Relaxed structures from a DFT study of Be on Ga's site at the perfect screw dislocation in GaAs (F-43m)

They can include metastable forms and reference structures, such as a clean host or a free molecule. Learned potentials proposed many of the starting structures, and made any amorphous part.

The defect in the dipole's cell (As288BeGa287, charge -1), relaxed in r2SCAN:
576
Lattice="21.2493 -19.6576 2.0034 20.655 19.6576 -2.0062 0 0 16.0337" pbc="T T T"
Ga 30.113 10.226 -0.985
As 27.786 9.448 -0.776
Ga 13.843 6.895 -0.68
As 13.846 9.347 -0.741
As 25.472 6.184 -0.599
Ga 16.16 10.182 -0.589
Ga 23.129 10.259 -0.581
Ga 25.433 13.554 -0.599
As 18.513 6.125 -0.513
Ga 20.825 6.966 -0.506
As 20.814 9.421 -0.534
As 16.158 12.636 -0.538
As 23.117 12.717 -0.506
Ga 18.464 13.479 -0.457
As 18.44 15.933 -0.298
Ga 20.737 16.787 -0.28
Ga 40.71 0.405 0.035
As 20.651 19.237 -0.017
Ga 5.783 0.484 0.114
Ga 33.658 0.339 0.233
Ga 14.121 -2.954 0.373
Ga 28.007 -2.731 0.421
As 5.686 2.924 0.385
Ga 35.985 3.628 0.446
As 31.359 -0.475 0.575
As 33.677 2.795 0.615
Ga 8.002 3.7 0.617
As 11.852 -3.882 0.688
As 8.01 6.165 0.729
As 30.431 -6.938 0.84
Ga 11.812 -6.299 0.767
Ga 31.302 6.927 0.876
As 10.342 9.401 0.984
As 31.295 9.392 0.966
As 9.462 -6.974 1.113
Ga 28.978 3.716 1.124
As 28.97 6.167 1.148
Ga 10.331 6.943 1.06
Ga 32.758 -6.181 1.242
Ga 12.679 10.155 1.232
As 12.725 2.787 1.324
Ga 26.623 10.27 1.269
As 32.755 -3.732 1.358
As 15.019 6.092 1.371
Ga 24.308 6.995 1.417
As 17.327 9.379 1.432
As 24.3 9.452 1.406
As 26.619 12.734 1.356
Ga 7.038 -2.769 1.528
As 26.664 2.918 1.509
Ga 15.03 3.636 1.511
As 21.993 6.158 1.505
Ga 17.334 6.924 1.469
Ga 19.639 10.219 1.474
As 19.627 12.673 1.54
Ga 14.995 13.439 1.467
Ga 21.935 13.516 1.526
As 4.738 -3.643 1.588
Ga 22.015 3.703 1.63
Ga 35.057 -2.929 1.66
As 10.708 -0.566 1.655
As 19.71 2.854 1.661
As 21.898 15.969 1.695
Ga 26.671 0.463 1.779
As 24.391 -0.385 1.929
Ga 12.943 0.371 1.909
Ga 19.795 0.407 1.945
As 17.501 -0.449 2.009
Ga 2.274 0.439 2.011
As 35.018 -0.482 2.062
As 6.952 -0.333 2.098
Ga 37.295 0.379 2.081
As 20.001 -16.802 2.301
Ga 22.304 -15.951 2.312
As 22.201 -3.682 2.271
Ga 17.569 -2.901 2.262
Ga 24.503 -2.824 2.302
As 22.285 -13.495 2.444
As 19.929 -6.981 2.433
Ga 22.24 -6.135 2.434
As 15.268 -3.751 2.395
As 37.18 2.825 2.402
Ga 4.531 3.733 2.407
Ga 17.629 -12.735 2.493
Ga 24.596 -12.656 2.514
As 17.624 -10.277 2.539
As 24.598 -10.197 2.541
Ga 19.938 -9.437 2.487
Ga 15.279 -6.206 2.532
As 15.315 -13.569 2.594
As 26.926 -6.896 2.594
As 29.299 -3.627 2.584
Ga 10.609 -2.914 2.607
Ga 26.913 -9.351 2.672
As 9.173 3.014 2.72
Ga 32.507 3.622 2.707
Ga 12.966 -9.485 2.751
As 12.969 -7.033 2.767
Ga 29.263 -6.089 2.78
As 32.477 6.09 2.827
Ga 30.155 0.424 3.02
Ga 30.118 10.234 3.02
Ga 9.07 0.609 3.067
As 30.169 2.871 3.073
As 11.524 6.109 3.135
As 33.941 -7.063 3.246
Ga 8.29 -6.103 3.181
Ga 11.522 3.643 3.225
Ga 27.805 6.965 3.202
As 27.796 9.432 3.231
Ga 13.846 6.91 3.341
As 13.841 9.364 3.288
As 8.313 -3.631 3.361
Ga 31.616 -2.987 3.395
As 25.477 6.181 3.408
Ga 16.158 10.184 3.426
Ga 23.123 10.253 3.429
Ga 25.427 13.545 3.402
Ga 25.494 3.728 3.512
As 18.503 6.116 3.497
Ga 20.817 6.959 3.502
As 20.808 9.415 3.476
As 16.153 12.637 3.483
As 23.112 12.709 3.502
As 36.243 -3.768 3.633
As 16.215 2.816 3.576
As 23.188 2.89 3.647
Ga 18.528 3.66 3.631
Ga 18.46 13.482 3.559
Ga 38.535 -2.908 3.738
Ga 3.542 -2.833 3.655
As 18.433 15.935 3.727
Ga 20.729 16.791 3.741
As 27.924 -0.389 3.78
Ga 23.256 0.44 3.91
As 38.497 -0.457 4.02
As 3.38 -0.393 4
As 20.971 -0.419 3.963
Ga 16.261 0.376 3.953
Ga 40.773 0.404 4.04
As 20.648 19.239 4.033
As 13.933 -0.48 4.06
Ga 5.647 0.441 4.079
Ga 33.977 0.36 4.149
Ga 21.037 -2.868 4.244
As 23.478 -16.769 4.291
Ga 18.83 -15.99 4.341
As 18.737 -3.724 4.28
Ga 18.763 -6.178 4.431
As 25.695 -3.644 4.368
Ga 14.076 -2.925 4.38
Ga 28.012 -2.815 4.424
As 31.785 -0.671 4.426
As 5.707 2.91 4.396
As 18.807 -13.534 4.477
As 25.762 -13.471 4.525
Ga 21.117 -12.692 4.458
As 21.109 -10.236 4.494
Ga 23.423 -9.396 4.528
As 16.454 -7.021 4.522
As 23.416 -6.939 4.464
Ga 35.992 3.631 4.468
Ga 14.145 -12.767 4.643
Ga 16.457 -9.476 4.56
Ga 25.734 -6.101 4.552
As 33.686 2.783 4.639
Ga 28.076 -12.649 4.695
As 14.146 -10.313 4.708
As 28.079 -10.198 4.701
As 11.743 -3.665 4.673
Ga 7.995 3.837 4.678
Ga 11.759 -6.151 4.766
As 7.987 6.258 4.755
Ga 30.408 -9.424 4.937
As 30.423 -6.973 4.856
Ga 31.294 6.925 4.885
As 10.342 9.412 4.999
As 31.29 9.389 4.971
As 9.453 -6.956 5.126
Ga 10.334 6.958 5.069
Ga 32.779 -6.327 5.242
Ga 28.982 3.624 5.212
As 28.982 6.107 5.156
As 32.825 -3.921 5.346
Ga 12.673 10.172 5.274
Ga 26.615 10.269 5.263
As 12.718 2.738 5.364
As 15.011 6.079 5.388
Ga 24.305 6.988 5.423
As 17.324 9.377 5.446
As 24.298 9.444 5.41
As 26.606 12.726 5.36
Ga 7.055 -2.809 5.504
As 26.654 2.897 5.514
Ga 15.026 3.613 5.532
As 21.991 6.156 5.509
Ga 17.329 6.918 5.482
Ga 19.638 10.218 5.486
Ga 14.985 13.44 5.489
Ga 21.939 13.52 5.536
As 4.742 -3.658 5.591
Ga 22.016 3.701 5.633
As 19.628 12.675 5.553
Ga 35.086 -2.971 5.652
Ga 9.031 0.558 5.676
As 19.71 2.852 5.663
As 21.904 15.976 5.707
Ga 26.753 0.455 5.787
As 24.438 -0.386 5.928
Ga 19.785 0.402 5.915
As 17.5 -0.459 5.951
As 35.161 -0.522 6.043
As 6.823 -0.388 6.032
Ga 12.847 0.332 6.124
Ga 2.281 0.44 6.07
Ga 37.394 0.371 6.079
As 20.012 -16.804 6.309
Ga 22.311 -15.956 6.318
As 22.208 -3.681 6.282
Ga 17.56 -2.907 6.255
Ga 24.513 -2.826 6.314
As 19.929 -6.979 6.447
Ga 22.242 -6.136 6.445
As 15.261 -3.76 6.375
As 37.197 2.81 6.406
Ga 4.529 3.733 6.392
As 22.29 -13.501 6.452
Ga 17.632 -12.732 6.505
Ga 24.6 -12.659 6.525
As 24.591 -10.206 6.549
Ga 19.939 -9.435 6.499
Ga 15.277 -6.214 6.527
As 15.32 -13.567 6.614
As 17.625 -10.275 6.553
As 26.904 -6.928 6.6
As 29.233 -3.664 6.584
Ga 12.961 -9.486 6.727
Ga 26.91 -9.383 6.677
As 12.96 -7.03 6.714
As 9.167 2.874 6.654
Ga 29.229 -6.117 6.783
Ga 10.607 -3.015 6.82
Ga 32.442 3.624 6.763
As 32.465 6.095 6.835
As 31.672 -0.625 6.963
Ga 30.111 10.226 7.027
As 10.692 -0.589 7.078
As 11.508 6.108 7.141
Ga 8.27 -6.113 7.199
Ga 31.572 -3.05 7.219
As 30.12 2.856 7.221
Ga 11.478 3.645 7.202
Ga 27.789 6.985 7.181
As 27.786 9.44 7.221
As 33.922 -7.043 7.313
As 13.837 9.36 7.308
As 8.271 -3.655 7.399
As 25.475 6.168 7.408
Ga 13.838 6.903 7.353
Ga 16.154 10.186 7.44
Ga 23.13 10.258 7.434
Ga 25.434 13.552 7.412
Ga 25.494 3.711 7.539
As 18.515 6.124 7.505
Ga 20.827 6.963 7.511
As 20.816 9.419 7.484
As 16.145 12.641 7.502
As 23.118 12.715 7.511
As 16.242 2.817 7.59
Ga 18.542 3.671 7.638
Ga 18.453 13.482 7.571
As 36.218 -3.769 7.667
Ga 3.552 -2.825 7.662
As 23.18 2.885 7.651
As 18.417 15.935 7.743
Ga 38.51 -2.909 7.761
Ga 20.717 16.787 7.751
As 27.768 -0.408 7.882
Ga 23.23 0.434 7.891
As 14.186 -0.503 8.045
As 3.475 -0.381 8.029
As 20.931 -0.419 7.958
Ga 33.807 0.302 7.954
Ga 16.429 0.381 7.954
As 20.627 19.235 8.039
As 38.449 -0.463 8.083
Ga 40.725 0.399 8.078
Ga 5.78 0.485 8.141
Ga 21.024 -2.867 8.246
Ga 29.96 0.568 8.244
As 23.474 -16.765 8.308
Ga 18.838 -15.99 8.349
As 18.722 -3.719 8.284
Ga 18.753 -6.174 8.439
As 25.689 -3.657 8.379
Ga 14.121 -2.954 8.389
As 5.686 2.927 8.406
As 18.81 -13.536 8.484
As 25.765 -13.469 8.539
Ga 21.119 -12.695 8.464
As 21.109 -10.24 8.502
Ga 23.421 -9.4 8.539
As 16.441 -7.013 8.532
As 23.41 -6.947 8.475
Ga 28.005 -2.821 8.472
Ga 35.97 3.603 8.46
Ga 16.448 -9.471 8.571
Ga 25.724 -6.108 8.562
As 33.663 2.732 8.622
Ga 8.002 3.704 8.638
Ga 14.132 -12.75 8.653
Ga 28.072 -12.626 8.741
As 14.127 -10.285 8.716
As 28.077 -10.179 8.729
As 11.852 -3.882 8.703
Ga 11.812 -6.299 8.783
As 8.01 6.171 8.751
As 30.404 -6.946 8.865
Ga 31.294 6.95 8.9
Ga 30.41 -9.404 8.951
As 10.336 9.417 9.009
As 31.295 9.41 8.983
As 9.461 -6.975 9.126
Ga 10.331 6.954 9.082
Ga 28.957 3.823 9.208
As 28.946 6.246 9.173
Ga 32.714 -6.154 9.254
As 12.727 2.787 9.342
Ga 12.656 10.221 9.264
Ga 26.624 10.269 9.273
As 32.691 -3.69 9.359
As 15.022 6.091 9.392
Ga 24.312 6.99 9.427
As 24.303 9.448 9.416
As 26.622 12.733 9.364
Ga 7.039 -2.769 9.545
As 26.665 2.901 9.53
Ga 15.032 3.634 9.529
As 21.997 6.153 9.517
Ga 17.337 6.924 9.488
As 17.329 9.38 9.453
Ga 19.642 10.218 9.492
Ga 14.962 13.477 9.491
Ga 21.936 13.514 9.542
As 4.74 -3.645 9.604
Ga 22.017 3.697 9.644
As 19.628 12.673 9.558
Ga 35.013 -2.924 9.654
As 10.711 -0.566 9.671
As 19.712 2.851 9.674
As 21.896 15.966 9.713
Ga 26.601 0.43 9.843
As 24.33 -0.396 9.948
Ga 12.946 0.371 9.925
As 17.502 -0.452 10.023
As 34.857 -0.493 10.029
Ga 2.257 0.437 10.049
Ga 19.796 0.404 9.959
As 6.955 -0.333 10.117
Ga 37.175 0.358 10.081
As 20.004 -16.806 10.324
Ga 22.306 -15.952 10.333
As 22.193 -3.69 10.286
Ga 17.57 -2.903 10.278
Ga 24.494 -2.833 10.318
As 15.269 -3.75 10.411
As 37.155 2.808 10.418
Ga 4.529 3.736 10.428
As 22.284 -13.497 10.463
Ga 17.623 -12.745 10.51
Ga 24.595 -12.657 10.534
Ga 19.933 -9.443 10.505
As 19.923 -6.987 10.451
Ga 15.281 -6.204 10.549
Ga 22.234 -6.142 10.453
As 15.309 -13.586 10.608
As 17.62 -10.285 10.557
As 24.593 -10.2 10.56
As 26.908 -6.9 10.614
As 29.261 -3.616 10.595
Ga 10.611 -2.913 10.624
Ga 26.906 -9.352 10.693
As 9.175 3.016 10.737
Ga 32.464 3.637 10.746
Ga 12.969 -9.477 10.77
As 12.971 -7.026 10.784
Ga 29.233 -6.071 10.798
Ga 30.105 0.572 10.762
As 32.481 6.104 10.835
Ga 30.119 10.245 11.04
Ga 9.075 0.61 11.083
Ga 8.292 -6.104 11.196
As 30.119 2.991 11.151
Ga 11.524 3.646 11.242
As 11.526 6.113 11.151
Ga 27.783 7.018 11.23
As 33.889 -6.974 11.296
As 13.838 9.383 11.293
As 27.787 9.469 11.253
As 8.316 -3.632 11.376
Ga 31.543 -2.778 11.35
As 25.472 6.187 11.423
Ga 13.845 6.923 11.352
Ga 16.156 10.199 11.439
Ga 23.129 10.249 11.442
Ga 25.432 13.54 11.416
Ga 25.489 3.73 11.52
As 18.509 6.113 11.512
Ga 20.823 6.955 11.517
As 20.814 9.411 11.49
As 16.144 12.654 11.491
As 23.117 12.705 11.515
As 16.219 2.811 11.591
Ga 18.532 3.657 11.647
Ga 18.454 13.49 11.57
As 36.165 -3.729 11.672
Ga 3.541 -2.837 11.671
As 23.183 2.89 11.664
As 18.417 15.944 11.732
Ga 38.47 -2.896 11.765
As 27.913 -0.294 11.807
Ga 20.717 16.791 11.751
Ga 23.234 0.441 11.938
As 3.384 -0.397 12.02
As 20.956 -0.421 11.987
Ga 16.267 0.373 11.97
As 20.625 19.24 12.031
As 13.937 -0.48 12.077
As 38.356 -0.45 12.066
Ga 5.65 0.441 12.097
Ga 40.672 0.396 12.073
Ga 33.67 0.278 12.155
As 23.474 -16.769 12.315
As 18.737 -3.725 12.298
Ga 21.036 -2.869 12.262
Ga 18.81 -16.003 12.356
Ga 18.763 -6.178 12.45
As 25.695 -3.624 12.384
Ga 14.079 -2.925 12.397
Ga 27.991 -2.714 12.413
As 31.436 -0.583 12.372
As 5.708 2.911 12.413
As 18.798 -13.544 12.494
As 25.763 -13.466 12.545
Ga 21.11 -12.697 12.476
As 21.106 -10.239 12.512
Ga 23.421 -9.392 12.547
As 16.455 -7.02 12.539
As 23.416 -6.934 12.484
Ga 35.952 3.613 12.479
Ga 16.458 -9.475 12.578
Ga 25.733 -6.081 12.572
As 33.655 2.748 12.638
Ga 14.146 -12.762 12.655
Ga 28.077 -12.638 12.716
As 14.149 -10.309 12.724
As 28.083 -10.183 12.721
As 11.745 -3.66 12.69
Ga 7.997 3.84 12.695
Ga 11.761 -6.146 12.784
As 7.99 6.262 12.77
As 30.414 -6.927 12.874
Ga 31.296 6.936 12.904
Ga 30.408 -9.386 12.957
As 10.345 9.424 13.008
As 31.294 9.399 12.988
As 9.455 -6.948 13.144
Ga 10.337 6.967 13.083
Ga 28.952 3.732 13.223
As 28.963 6.184 13.184
Ga 32.728 -6.14 13.294
Ga 12.671 10.2 13.27
Ga 26.613 10.277 13.295
As 32.681 -3.692 13.433
As 12.72 2.737 13.379
As 15.016 6.075 13.392
Ga 24.305 6.991 13.441
As 24.298 9.447 13.43
As 26.605 12.732 13.384
Ga 7.059 -2.811 13.518
As 26.643 2.931 13.532
Ga 15.029 3.611 13.544
As 21.992 6.157 13.529
Ga 17.332 6.918 13.493
As 17.328 9.377 13.451
Ga 19.642 10.218 13.496
Ga 14.983 13.466 13.497
Ga 21.943 13.518 13.546
As 4.748 -3.662 13.603
As 19.632 12.675 13.557
Ga 34.986 -2.907 13.705
Ga 9.037 0.558 13.689
As 19.711 2.853 13.682
Ga 22.015 3.703 13.651
As 21.909 15.974 13.709
Ga 26.735 0.483 13.803
Ga 19.784 0.403 13.941
As 17.5 -0.458 13.974
As 6.83 -0.39 14.045
As 24.429 -0.37 13.954
As 34.876 -0.472 14.147
Ga 12.849 0.331 14.141
Ga 2.266 0.439 14.075
Ga 37.181 0.358 14.139
As 19.989 -16.808 14.328
Ga 22.296 -15.961 14.335
As 22.21 -3.676 14.303
Ga 17.562 -2.906 14.274
Ga 24.512 -2.809 14.329
As 15.263 -3.758 14.392
As 37.163 2.812 14.425
Ga 4.527 3.733 14.406
As 22.285 -13.502 14.469
Ga 17.621 -12.74 14.522
Ga 24.598 -12.654 14.542
Ga 19.936 -9.437 14.517
As 19.93 -6.979 14.465
Ga 15.279 -6.212 14.544
Ga 22.243 -6.131 14.465
As 15.309 -13.579 14.626
As 17.623 -10.28 14.57
As 24.597 -10.196 14.567
As 26.92 -6.898 14.619
As 29.233 -3.586 14.589
Ga 12.964 -9.48 14.743
Ga 26.916 -9.36 14.695
As 12.962 -7.025 14.731
As 9.169 2.873 14.668
Ga 32.445 3.598 14.736
Ga 29.244 -6.053 14.806
Ga 10.608 -3.015 14.838
As 32.466 6.077 14.845
As 10.694 -0.589 15.095
As 30.124 2.815 15.122
Ga 8.271 -6.111 15.219
Ga 11.48 3.645 15.215
As 11.51 6.107 15.151
Ga 27.79 6.995 15.223
As 33.921 -7.009 15.298
As 8.272 -3.653 15.417
Ga 31.461 -2.763 15.436
Ga 25.485 3.729 15.545
Be 29.86 0.689 15.599
As 16.241 2.818 15.607
As 36.21 -3.741 15.667
Ga 3.558 -2.828 15.67
As 23.178 2.891 15.674
Ga 18.541 3.673 15.655
Ga 38.506 -2.901 15.77
As 27.905 -0.298 15.867
Ga 23.24 0.44 15.92
As 3.48 -0.383 16.027
As 20.939 -0.413 15.986
Ga 16.427 0.382 15.973
As 14.185 -0.503 16.064
As 38.427 -0.453 16.063
As 23.47 -16.766 16.322
As 18.724 -3.716 16.304
Ga 21.026 -2.862 16.266
Ga 18.814 -15.998 16.366
As 25.705 -3.623 16.399
As 18.803 -13.54 16.5
Ga 21.114 -12.695 16.48
As 21.113 -10.237 16.518
As 16.442 -7.013 16.548
As 23.425 -6.932 16.492
Ga 18.754 -6.172 16.457
As 25.766 -13.467 16.554
Ga 16.446 -9.472 16.586
Ga 23.427 -9.39 16.555
Ga 25.743 -6.083 16.578
Ga 14.128 -12.755 16.665
As 14.126 -10.288 16.731
As 28.083 -10.174 16.742
Ga 28.073 -12.623 16.756
Ga 30.417 -9.397 16.962
